DFT results

Within HISS, the point defect V_F^0 (site 2 of 6) in CsSnGaF6 (P1, triclinic) (calculated in a cell of 27 atoms) (remark: doubtful) is found to have a computed widest gap in the density of states around EF of 2.558 eV.